DFT results

We ran LDA on cubic Mn4N (Pm-3m, No. 221) (ε_biax = -1.5% in the (110) plane) and found that its E_strain is 8.470 meV per atom and its ⟨σ_∥⟩ (tension positive) is -9.683 GPa.

When Ti4W5 (P-3m1) (+2% biaxial strain in the (10-10) plane, other dimensions held) is calculated with r²SCAN, the average nearest-neighbor distance is 2.642 Å, the smallest first-neighbour distance of titanium is 2.636 Å and the distance from titanium to the furthest atom in its first coordination sphere is 3.223 Å.